{"compound": "electron-impact ion-pair formation from gas-phase OsOCl4 giving OsCl4⁺ and O⁻", "method": "ωB97M-V//ωB97X-D3(BJ)", "remark": "not checked against measurements", "thermodynamic threshold energy at 0 K [eV]": 12.12}
{"compound": "ionizing electron–SiCl3(NCO) collision in the gas phase that yields the SiCl3 cation, a neutral NCO fragment and 2 free electrons", "method": "PBE0-D3(BJ)//ωB97X-D3(BJ)", "remark": "not checked against measurements", "thermodynamic threshold energy at 0 K [eV]": 12.89}
{"compound": "gas-phase ion-pair formation e⁻ + dmbd → CH3C(CH2)C(CH2)2⁺ + H⁻ + e⁻", "system": "parent molecule: 2,3-dimethyl-1,3-butadiene", "method": "PBE0-D3(BJ)//ωB97X-D3(BJ)", "remark": "not checked against measurements", "thermodynamic threshold energy at 0 K [eV]": 10.94}
{"compound": "dissociative (e,2e) ionization of gas-phase FeI(CO) to CO⁺ and neutral FeI", "method": "ωB97M-V//ωB97X-D3(BJ)", "remark": "not checked against measurements; a ground state's spin is unsure", "thermodynamic threshold energy at 0 K [eV]": 15.91}
{"compound": "gas-phase ion-pair formation e⁻ + GeH3(OtBu) → GeH2(OtBu)⁺ + H⁻ + e⁻", "method": "B2GP-PLYP-D3(BJ)//ωB97X-D3(BJ)", "remark": "not checked against measurements", "thermodynamic threshold energy at 0 K [eV]": 9.80}
{"compound": "electron-impact dissociative attachment of Ti(O)H2 gas forming TiH2 and O⁻", "method": "ωB97M-V//ωB97X-D3(BJ)", "remark": "not checked against measurements; unsure, as CCSD(T) disagrees", "thermodynamic threshold energy at 0 K [eV]": 5.25}
{"compound": "gas-phase ion-pair formation e⁻ + InCl2(OMe) → InCl2⁻ + OCH3⁺ (rearranged) + e⁻", "method": "B2GP-PLYP-D3(BJ)//ωB97X-D3(BJ)", "remark": "not checked against measurements", "thermodynamic threshold energy at 0 K [eV]": 6.71}
{"compound": "the gas-phase dissociative ionization e⁻ + GaCl2(OH) → GaCl(OH)⁺ + Cl + 2 e⁻", "method": "CCSD(T)//ωB97X-D3(BJ)", "remark": "not checked against measurements", "thermodynamic threshold energy at 0 K [eV]": 12.19}
{"compound": "gas-phase dissociative electron attachment e⁻ + BMeEt → BMe + C2H5⁻", "method": "B2GP-PLYP-D3(BJ)//ωB97X-D3(BJ)", "remark": "not checked against measurements", "thermodynamic threshold energy at 0 K [eV]": 3.43}
{"compound": "the gas-phase ion-pair formation e⁻ + GaMe2(CF3) → GaMe2⁺ + CF3⁻ + e⁻", "method": "ωB97M-V//ωB97X-D3(BJ)", "remark": "not checked against measurements", "thermodynamic threshold energy at 0 K [eV]": 7.40}
{"compound": "gas-phase EI fragmentation pathway MoH(CO)3 + e⁻ → Mo(CO)3 + H⁺ + 2e⁻", "method": "PBE0-D3(BJ)//ωB97X-D3(BJ)", "remark": "not checked against measurements", "thermodynamic threshold energy at 0 K [eV]": 15.29}
{"compound": "the gas-phase dissociative ionization e⁻ + Ga(acac)3 → Ga(acac)2⁺ + acac + 2 e⁻", "system": "acac: acetylacetonato", "method": "PBE0-D3(BJ)//ωB97X-D3(BJ)", "remark": "not checked against measurements", "thermodynamic threshold energy at 0 K [eV]": 8.57}
{"compound": "the gas-phase dissociative electron attachment e⁻ + AlMe2(OPh) → AlMe2 + OPh⁻", "method": "B2GP-PLYP-D3(BJ)//ωB97X-D3(BJ)", "remark": "not checked against measurements", "thermodynamic threshold energy at 0 K [eV]": 2.16}
{"compound": "gas-phase dissociative electron attachment e⁻ + SiH3(NEt2) → SiH2(NEt2)⁻ + H", "method": "ωB97M-V//ωB97X-D3(BJ)", "remark": "not checked against measurements", "thermodynamic threshold energy at 0 K [eV]": 2.61}
{"compound": "reaction MoO2Cl2(AsH3)(g) + e⁻ → MoOCl2(AsH3)⁺(g) + O(g) + 2e⁻", "method": "ωB97M-V//ωB97X-D3(BJ)", "remark": "not checked against measurements", "thermodynamic threshold energy at 0 K [eV]": 12.84}
{"compound": "gas-phase EI fragmentation pathway TaCl4(OSiH3) + e⁻ → TaCl3(OSiH3) + Cl⁺ + 2e⁻", "method": "ωB97M-V//ωB97X-D3(BJ)", "remark": "not checked against measurements", "thermodynamic threshold energy at 0 K [eV]": 16.76}